Calculated properties

## Sc4GeAsTe2 (space group P2/m, no. 10), neutral Ge on the Sc site (next to 1 As, 2 Ge and 3 Te), 32-atom simulation cell, with respect to the elemental phases
r²SCAN results
E_form: 2.94 eV

## CaZnAs (space group C2/m, no. 12)
HSE12s results
calculated bandgap energy: 0.79 eV

## Cr2Rh2C (space group R-3m), (10-11) surface, 7.0 Å film
GGA-PBEsol results
mean distance to the closest neighbouring atom: 2.170 Å
slab thickness d between the centres of the outermost atoms: 6.026 Å
minimum atomic pair distance r_min: 1.911 Å

## Sr3Rh2Cu (space group R-3c, no. 167)
LDA results
mean density of states in a window of roughly ±0.4 eV centred on EF: 0.648 states/eV per atom

## YFeF6, sheet
r²SCAN results
E_vac − E_VBM: 8.79 eV

## Mg5S4Se (100) surface (space group I4/mmm, no. 139), 3.7 Å thick
r²SCAN results
E_vac − E_VBM: 5.32 eV

## Rh5GaS8 (space group F222, no. 22)
r²SCAN results
lattice parameter a: 9.781 Å
lattice parameter b: 9.781 Å
length of lattice vector c: 10.09 Å

## Cs2CaMnF6 (space group Fm-3m, no. 225)
r2SCAN+rVV10 results
largest single-site spin moment (m_max): 4.442 μ_B

## Pt3GeBi5, film, in (10-10) orientation,, ~11 Å thick, indexed on the ordered crystal's axes, outermost Bi replaced by Sn
GGA-PBEsol results
vacuum work function: 4.36 eV

## CsCuZnSe2 (space group Cmme, no. 67), neutral Zn vacancy, 30-atom simulation cell, with respect to the elemental phases
HSE06 results
remark: doubtful: it includes the strain energy of another functional's geometry
E_form: 3.33 eV

## Sc3Se (100) surface (space group I-4, no. 82), 11.0 Å thick
HISS results
remark: doubtful: it includes the strain energy of another functional's geometry
surface formation energy: 1.10 J/m²

## Cs2K2OsO4 (010) surface (space group C2/m, no. 12), 9.6 Å thick
r²SCAN results
surface formation energy: 0.51 J/m²

## La4In3 (11-20) surface (space group R-3, no. 148), 14.6 Å thick
BEEF-vdW results
remark: doubtful: it includes the strain energy of another functional's geometry
surface formation energy: 0.79 J/m²

## CdNiF4, (010) film, about 10 Å thick ({110} on the underlying tetragonal axes), with Cl for the outermost F
HSEsol results
calculated bandgap energy: 2.62 eV

## BaRuIrAs2, film, in (100) orientation,, ~8 Å thick
r²SCAN results
vacuum work function: 3.90 eV

## RaHfO3 (space group Pm-3m, no. 221), neutral native O interstitial, 35-atom simulation cell, with respect to the elemental phases
GGA-PBEsol results
E_form: 3.86 eV

## WMoTe3Se, 2D form
PBE0@PBE results
calculated bandgap energy: 2.15 eV

## Rh4PdAl5 (space group P4/mmm), (110) surface, 6.3 Å film
rev-vdW-DF2 results
remark: doubtful: it includes the strain energy of another functional's geometry
surface formation energy: 1.96 J/m²

## Ta2W3 (0001) surface (space group R-3m, no. 166), 13.9 Å thick
HSE06 results
mean density of states in a window of roughly ±0.2 eV centred on EF: 0.625 states/eV per atom

## ScInGaCrO6 (space group R3, no. 146)
GGA-PBEsol results
volume: 10.8 Å3/atom

## PbCdSTe (11-20) surface (space group R3m, no. 160), 8.4 Å thick
r²SCAN results
mean distance to the closest neighbouring atom: 2.656 Å
slab thickness d between the centres of the outermost atoms: 7.668 Å
minimum atomic pair distance r_min: 2.542 Å

## Ba2SrSi3O9 (space group R-3m, no. 166)
TASK results
CBM effective mass: 0.46 m0

## cadmium oxide (CdO) (space group I4/m, no. 87)
GGA-PBEsol results
ΔEf: -0.94 eV per atom
expt.: CdO (rock-salt): formation enthalpy -257 kJ/mol (298 K)

## Au2InSn (space group R3m), (11-20) surface, 5.9 Å film
HISS results
remark: doubtful: it includes the strain energy of another functional's geometry
surface formation energy: 0.55 J/m²

## RhPt2ZnO6 (space group Cmmm, no. 65), N at the O position (4-fold site), on 1 of 18 sublattice sites
HSE06 results
remark: doubtful: the run may have ended in a false, metastable or unconverged electronic or spin state
total magnetic moment per cell: 2 μ_B
largest single-site spin moment (m_max): 0.993 μ_B

## Sn6PbGeSi4 (space group C222, no. 21)
r2SCAN+rVV10 results
volume: 28.9 Å3/atom

## AgAu5In4Sb4 (space group P-1, no. 2)
vdW-DF-C09 results
remark: doubtful: it includes the strain energy of another functional's geometry
ΔEf: -0.02 eV per atom

## Ca2Pd2Au3 (space group C2/m), (001) surface, 12.8 Å film
HSE06 results
remark: doubtful: it includes the strain energy of another functional's geometry
surface formation energy: 0.99 J/m²

## Au4Al (space group I4/m), neutral Al vacancy, 25-atom cell
HSE06 results
mean density of states in a window of roughly ±0.4 eV centred on EF: 0.238 states/eV per atom

## Sc3Cu4Si2 (10-10) surface (space group P-62m, no. 189), 11.0 Å thick
WC results
vacuum work function: 3.17 eV

## MgSc3In2, (10-10) film, about 9 Å thick ({211} on the underlying cubic axes), with Pb for the outermost In
v2-sregTM results
vacuum work function: 3.62 eV

## Sc3Te2Se2 (110) surface (space group C2/m, no. 12), 11.1 Å thick
HISS results
calculated bandgap energy: 0.00 eV